crystal; space group; theory; result
Sr3Th2NpN6; C2/m, No. 12; r2SCAN meta-GGA; "sizes of spin moments (with spin-orbit coupling, Np) 2.53 μB; net spin moment (with spin-orbit coupling) 2.85 μB per formula unit"
Pb2MnNpS5; Cmc21; r2SCAN meta-GGA; "sizes of spin moments (with spin-orbit coupling, Mn) 4.05 μB; sizes of spin moments (with spin-orbit coupling, Np) 2.78 μB"
Sc2CuSb; Amm2; r2SCAN meta-GGA; "sizes of spin moments (with spin-orbit coupling, Sc) 0.17 μB; net spin moment (with spin-orbit coupling) 0.69 μB per formula unit"
Cs2WBr2Cl4; I4/mmm, No. 139; r2SCAN+U+rVV10; sizes of spin moments (with spin-orbit coupling, W) 1.22 μB
LiPaZrS4; Imma; r2SCAN meta-GGA; "sizes of spin moments (with spin-orbit coupling, Pa) 0.80 μB; sizes of spin moments (with spin-orbit coupling, Zr) 0.35 μB; net spin moment (with spin-orbit coupling) 1.76 μB per formula unit"
Sc2ZrSn; P4/mmm, No. 123; r2SCAN meta-GGA; "sizes of spin moments (with spin-orbit coupling, Sc) 0.46 μB; sizes of spin moments (with spin-orbit coupling, Zr) 0.74 μB; net spin moment (with spin-orbit coupling) 2.34 μB per formula unit"
Cs4La3USe8; R-3m, No. 166; r2SCAN+rVV10; sizes of spin moments (with spin-orbit coupling, U) 2.59 μB
Rb2NiNp3O12; C2/m, No. 12; r2SCAN+U; "sizes of spin moments (with spin-orbit coupling, Ni) 1.67 μB; net spin moment (with spin-orbit coupling) 2.95 μB per formula unit"
La2MnPt4Sb3; P-4m2, No. 115; r2SCAN meta-GGA; sizes of spin moments (with spin-orbit coupling, Mn) 4.09 μB
CsTl2MnBr8; P2/m; r2SCAN+U+rVV10; "sizes of spin moments (with spin-orbit coupling, Mn) 3.73 μB; net spin moment (with spin-orbit coupling) 3.22 μB per formula unit"
Eu4BiI5; C2/m, No. 12; r2SCAN+rVV10; sizes of spin moments (with spin-orbit coupling, Eu) 6.91 μB
AcCoSbO6; C2; r2SCAN+U; sizes of spin moments (with spin-orbit coupling, Co) 0.97 μB
RbTl2TcBr8; P2/m, No. 10; r2SCAN+rVV10; sizes of spin moments (with spin-orbit coupling, Tc) 1.94 μB
Yb2Se3; Fddd; r2SCAN+rVV10; sizes of spin moments (with spin-orbit coupling, Yb) 0.56 μB
WCr4Pt; F-43m, No. 216; r2SCAN meta-GGA; sizes of spin moments (with spin-orbit coupling, Cr) 0.67 μB
Y8ZnGe3Te4; R-3m, No. 166; r2SCAN+rVV10; sizes of spin moments (with spin-orbit coupling, Zn) 0.29 μB
K4La3NpTe8; R-3m, No. 166; r2SCAN+rVV10; "sizes of spin moments (with spin-orbit coupling, Np) 3.72 μB; net spin moment (with spin-orbit coupling) 3.88 μB per formula unit"
Na2CrPuS4; P2/m, No. 10; r2SCAN meta-GGA; "sizes of spin moments (with spin-orbit coupling, Cr) 3.10 μB; sizes of spin moments (with spin-orbit coupling, Pu) 4.36 μB"
CsPdPaTe3; P2_1/m, No. 11; r2SCAN+rVV10; "sizes of spin moments (with spin-orbit coupling, Pa) 0.14 μB; net spin moment (with spin-orbit coupling) 0.10 μB per formula unit"
Ba2LaWO6; C2/m; r2SCAN+U; sizes of spin moments (with spin-orbit coupling, W) 0.41 μB
TlRu(SO4)2; R-3; r2SCAN meta-GGA; sizes of spin moments (with spin-orbit coupling, Ru) 0.63 μB
Cu2NiSnS4; C2; r2SCAN meta-GGA; sizes of spin moments (with spin-orbit coupling, Ni) 1.21 μB
CeAuZn; Pnma, No. 62; r2SCAN meta-GGA; sizes of spin moments (with spin-orbit coupling, Ce) 0.99 μB
Na3Y2PuTe6; C2/m, No. 12; r2SCAN+rVV10; sizes of spin moments (with spin-orbit coupling, Pu) 4.78 μB